DFT results

zinc-blende CoO was studied in r2SCAN meta-GGA, where its r2SCAN BTE mean free path Λ50 at 50% thermal conductivity accumulation at room temperature equals 207.4 nm, its 4ph scattering rate Γ_4ph normalised by the total rate for heat-carrying modes at room temperature (BTE with r2SCAN force constants) equals 29.8 % and its relative increase in r²SCAN κ_lat at room temperature on removing phonon-isotope scattering equals 0.07 %.

Gd3CdAlS7 [P63] was studied in r2SCAN meta-GGA, where its r2SCAN BTE mean free path Λ50 at 50% thermal conductivity accumulation at room temperature equals 38.7 nm and its 4ph scattering rate Γ_4ph normalised by the total rate for heat-carrying modes at room temperature (BTE with r2SCAN force constants) equals 5.7 %.

CdHgTeSe [R3m, rhombohedral] was studied in r2SCAN+rVV10, where its r2SCAN BTE mean free path Λ50 at 50% thermal conductivity accumulation at room temperature equals 13.6 nm and its 4ph scattering rate Γ_4ph normalised by the total rate for heat-carrying modes at room temperature (BTE with r2SCAN force constants) equals 50.2 %.

Bi10Se3 [R-3m, rhombohedral] was studied in r2SCAN+rVV10, where its r2SCAN BTE mean free path Λ50 at 50% thermal conductivity accumulation at room temperature equals 13.8 nm and its 4ph scattering rate Γ_4ph normalised by the total rate for heat-carrying modes at room temperature (BTE with r2SCAN force constants) equals 21.8 %.

Within r2SCAN meta-GGA, Co4ZnGa11 [P2/m] is found to have a r2SCAN BTE mean free path Λ50 at 50% thermal conductivity accumulation at room temperature of 22.9 nm and a 4ph scattering rate Γ_4ph normalised by the total rate for heat-carrying modes at room temperature (BTE with r2SCAN force constants) of 11.0 %.

Within r2SCAN meta-GGA, Y3Gd5O12 [I212121, orthorhombic] is found to have a r2SCAN BTE mean free path Λ50 at 50% thermal conductivity accumulation at room temperature of 141.9 nm and a 4ph scattering rate Γ_4ph normalised by the total rate for heat-carrying modes at room temperature (BTE with r2SCAN force constants) of 2.1 %.

Within r2SCAN meta-GGA, ZnCu2GeTeSe3 [Cm, monoclinic] is found to have a r2SCAN BTE mean free path Λ50 at 50% thermal conductivity accumulation at room temperature of 128.8 nm and a four-phonon contribution to the total scattering rate of heat-carrying phonons at room temperature (r2SCAN) of 12.6 %.

Within r2SCAN meta-GGA, spinel Fe2MnO4 [Fd-3m, cubic] is found to have a r2SCAN BTE mean free path Λ50 at 50% thermal conductivity accumulation at room temperature of 84.3 nm and a 4ph scattering rate Γ_4ph normalised by the total rate for heat-carrying modes at room temperature (BTE with r2SCAN force constants) of 7.0 %.

Within r2SCAN meta-GGA, MnMg3Te4 [P-4m2, tetragonal] is found to have a r2SCAN BTE mean free path Λ50 at 50% thermal conductivity accumulation at room temperature of 176.9 nm and a 4ph scattering rate Γ_4ph normalised by the total rate for heat-carrying modes at room temperature (BTE with r2SCAN force constants) of 19.0 %.

spinel Ni2GeO4 was studied in r2SCAN meta-GGA, where its r2SCAN BTE mean free path Λ50 at 50% thermal conductivity accumulation at room temperature equals 197.1 nm and its 4ph scattering rate Γ_4ph normalised by the total rate for heat-carrying modes at room temperature (BTE with r2SCAN force constants) equals 3.0 %.

Within r2SCAN+rVV10, Ge5Te6 [R-3m, rhombohedral] is found to have a r2SCAN BTE mean free path Λ50 at 50% thermal conductivity accumulation at room temperature of 10.5 nm and a 4ph scattering rate Γ_4ph normalised by the total rate for heat-carrying modes at room temperature (BTE with r2SCAN force constants) of 12.3 %.

ScGeTe4 [Cmc21] was studied in r2SCAN+rVV10, where its r2SCAN BTE mean free path Λ50 at 50% thermal conductivity accumulation at room temperature equals 18.2 nm and its 4ph scattering rate Γ_4ph normalised by the total rate for heat-carrying modes at room temperature (BTE with r2SCAN force constants) equals 9.7 %.

Mo2ScO6 [P21/c, monoclinic] was studied in r2SCAN meta-GGA, where its r2SCAN BTE mean free path Λ50 at 50% thermal conductivity accumulation at room temperature equals 38.3 nm and its 4ph scattering rate Γ_4ph normalised by the total rate for heat-carrying modes at room temperature (BTE with r2SCAN force constants) equals 3.6 %.

Cu3BiSe4 [I-42m, tetragonal] was studied in r2SCAN+rVV10, where its r2SCAN BTE mean free path Λ50 at 50% thermal conductivity accumulation at room temperature equals 24.1 nm and its 4ph scattering rate Γ_4ph normalised by the total rate for heat-carrying modes at room temperature (BTE with r2SCAN force constants) equals 12.8 %.

spinel Cr2MgS4 was studied in r2SCAN meta-GGA, where its r2SCAN BTE mean free path Λ50 at 50% thermal conductivity accumulation at room temperature equals 140.0 nm and its 4ph scattering rate Γ_4ph normalised by the total rate for heat-carrying modes at room temperature (BTE with r2SCAN force constants) equals 4.5 %.

Within r2SCAN meta-GGA, PtHf3N [Cmcm, orthorhombic] is found to have a r2SCAN BTE mean free path Λ50 at 50% thermal conductivity accumulation at room temperature of 25.1 nm and a 4ph scattering rate Γ_4ph normalised by the total rate for heat-carrying modes at room temperature (BTE with r2SCAN force constants) of 6.8 %.

Within r2SCAN meta-GGA, FeMg2BiO6 [R3, rhombohedral] is found to have a r2SCAN BTE mean free path Λ50 at 50% thermal conductivity accumulation at room temperature of 88.7 nm and a 4ph scattering rate Γ_4ph normalised by the total rate for heat-carrying modes at room temperature (BTE with r2SCAN force constants) of 2.6 %.

Ca2PbSiN4 [I-42m] was studied in r2SCAN meta-GGA, where its r2SCAN BTE mean free path Λ50 at 50% thermal conductivity accumulation at room temperature equals 31.6 nm and its 4ph scattering rate Γ_4ph normalised by the total rate for heat-carrying modes at room temperature (BTE with r2SCAN force constants) equals 4.4 %.

Within r2SCAN meta-GGA, CdHg2Se3 [Cc, monoclinic] is found to have a r2SCAN BTE mean free path Λ50 at 50% thermal conductivity accumulation at room temperature of 11.8 nm and a 4ph scattering rate Γ_4ph normalised by the total rate for heat-carrying modes at room temperature (BTE with r2SCAN force constants) of 36.3 %.

chalcopyrite SnCdAs2 [I-42d, tetragonal] was studied in r2SCAN+rVV10, where its r2SCAN BTE mean free path Λ50 at 50% thermal conductivity accumulation at room temperature equals 225.0 nm and its 4ph scattering rate Γ_4ph normalised by the total rate for heat-carrying modes at room temperature (BTE with r2SCAN force constants) equals 21.7 %.

Within r2SCAN meta-GGA, EuLi2GeS4 [I-42m, tetragonal] is found to have a r2SCAN BTE mean free path Λ50 at 50% thermal conductivity accumulation at room temperature of 18.5 nm and a 4ph scattering rate Γ_4ph normalised by the total rate for heat-carrying modes at room temperature (BTE with r2SCAN force constants) of 6.7 %.

Within r2SCAN meta-GGA, IrBi6O12 [R-3, rhombohedral] is found to have a r2SCAN BTE mean free path Λ50 at 50% thermal conductivity accumulation at room temperature of 15.7 nm and a 4ph scattering rate Γ_4ph normalised by the total rate for heat-carrying modes at room temperature (BTE with r2SCAN force constants) of 13.0 %.

SnHgCuAgS4 [I-4, tetragonal] was studied in r2SCAN meta-GGA, where its r2SCAN BTE mean free path Λ50 at 50% thermal conductivity accumulation at room temperature equals 30.3 nm and its 4ph scattering rate Γ_4ph normalised by the total rate for heat-carrying modes at room temperature (BTE with r2SCAN force constants) equals 32.5 %.

Within r2SCAN meta-GGA, Zn3Na4S5 [Pnma, orthorhombic] is found to have a r2SCAN BTE mean free path Λ50 at 50% thermal conductivity accumulation at room temperature of 16.5 nm and a 4ph scattering rate Γ_4ph normalised by the total rate for heat-carrying modes at room temperature (BTE with r2SCAN force constants) of 8.0 %.